First-principles data

Q: What does HSE12s give for the (001) surface plane of Zn4Cu2Y3 in C2/m (7.6 Å thick film)?
A: The electronic density of states near the Fermi level (within about 0.2 eV) is 0.840 states/eV per atom.

Task: estimate the r2SCAN result for the (100) surface plane of Rh2CaGeP in I4mm (10.1 Å thick film).
Answer: electronic density of states near the Fermi level (within about 0.2 eV) 0.499 states/eV per atom

Q: What does HISS+SOC give for a (100) film of LaNiCuSi2 (about 8 Å thick (on the ordered crystal's own axes))?
A: The electronic density of states near the Fermi level (within about 0.2 eV) is 0.405 states/eV per atom.

Task: estimate the r2SCAN result for the (100) surface of Rh3Pt7 in C2/m (13.7 Å film).
Answer: electronic density of states near the Fermi level (within about 0.2 eV) 1.749 states/eV per atom

Q: What does PBEsol give for the (10-10) surface of RuCu2Al6 in P-3m1 (10.5 Å film)?
A: The electronic density of states near the Fermi level (within about 0.2 eV) is 0.468 states/eV per atom.

Q: What does r2SCAN give for the (11-20) surface plane of AuEuAs in P6_3/mmc (8.8 Å thick film)?
A: The electronic density of states near the Fermi level (within about 0.2 eV) is 0.775 states/eV per atom, the spin polarization around the Fermi energy is 91.04 % and the largest atomic spin magnetic moment is 6.912 μ_B.

Task: estimate the LDA result for the (100) surface plane of Sn5AuP4 in I4/mmm (5.9 Å thick film) (remark: doubtful).
Answer: electronic density of states near the Fermi level (within about 0.2 eV) 0.419 states/eV per atom

Q: What does r2SCAN give for a (100) surface slab of Sn2AuPtSr (thickness ≈ 9 Å, indices referred to the ordered cell) (remark: doubtful)?
A: The electronic density of states near the Fermi level (within about 0.2 eV) is 0.505 states/eV per atom.

Task: estimate the r²SCAN+SOC result for the (110) surface plane of Pd2ScLa in P4/mmm (9.5 Å thick film).
Answer: electronic density of states near the Fermi level (within about 0.2 eV) 0.715 states/eV per atom

Task: estimate the r²SCAN+SOC result for the (101) surface of Zr4CoGa in P4/mcc (6.2 Å film).
Answer: electronic density of states near the Fermi level (within about 0.2 eV) 1.098 states/eV per atom

Task: estimate the HSE06 result for the (110) surface of MgScCuZn in F-43m (6.8 Å film).
Answer: electronic density of states near the Fermi level (within about 0.2 eV) 0.465 states/eV per atom

Task: estimate the r2SCAN result for the (010) surface plane of In2Ti3Se6 in C2/m (16.0 Å thick film).
Answer: electronic density of states near the Fermi level (within about 0.2 eV) 0.527 states/eV per atom

Q: What does r²SCAN+rVV10 give for the (11-20) surface plane of Zn6NiIrBa2 in R-3m (9.9 Å thick film)?
A: The electronic density of states near the Fermi level (within about 0.2 eV) is 0.434 states/eV per atom.

Q: What does HSE06 give for Ba3Ag4Sn2 in C2/m?
A: The electronic density of states near the Fermi level (within about 0.2 eV) is 0.463 states/eV per atom.

Task: estimate the HSE06 result for PdPtCo2 in P4/nmm.
Answer: electronic density of states near the Fermi level (within about 0.2 eV) 0.300 states/eV per atom, spin polarization around the Fermi energy -23.17 % and largest atomic spin magnetic moment 2.355 μ_B

Q: What does PBEsol give for the (001) surface plane of Co2Mo in Cmcm (10.2 Å thick film)?
A: The electronic density of states near the Fermi level (within about 0.2 eV) is 1.209 states/eV per atom, the spin polarization around the Fermi energy is -20.55 % and the largest atomic spin magnetic moment is 0.986 μ_B.

Task: estimate the r²SCAN+SOC result for the (110) surface plane of Cu2La in I4_1/amd (12.7 Å thick film).
Answer: electronic density of states near the Fermi level (within about 0.2 eV) 0.678 states/eV per atom

Task: estimate the rVV10+SOC result for a (0001) film of CoCu4 (about 10 Å thick ({111} on the underlying cubic axes), with Ru for the outermost Cu).
Answer: electronic density of states near the Fermi level (within about 0.2 eV) 1.173 states/eV per atom, largest atomic spin magnetic moment 1.615 μ_B and maximum absolute site-resolved orbital moment m_orb 0.065 μ_B

Q: What does HSE06 give for the (001) surface plane of LaCaSi2 in Cmcm (16.4 Å thick film)?
A: The electronic density of states near the Fermi level (within about 0.2 eV) is 0.383 states/eV per atom.

Q: What does r2SCAN give for the (0001) surface plane of MoTa4 in R-3m (9.4 Å thick film)?
A: The electronic density of states near the Fermi level (within about 0.2 eV) is 1.207 states/eV per atom.

Task: estimate the HISS result for ZnPd4Sc2Y in R-3m.
Answer: electronic density of states near the Fermi level (within about 0.2 eV) 0.543 states/eV per atom

Task: estimate the BEEF-vdW result for the (100) surface plane of Cu2Ag7 in C2/m (17.3 Å thick film).
Answer: electronic density of states near the Fermi level (within about 0.2 eV) 0.289 states/eV per atom

Task: estimate the rev-vdW-DF2 result for the (110) surface of Rh4PdAl5 in P4/mmm (6.3 Å film).
Answer: electronic density of states near the Fermi level (within about 0.2 eV) 0.550 states/eV per atom

Task: estimate the MS1 result for the (001) surface plane of AuMgSr in Pnma (4.5 Å thick film).
Answer: electronic density of states near the Fermi level (within about 0.2 eV) 0.597 states/eV per atom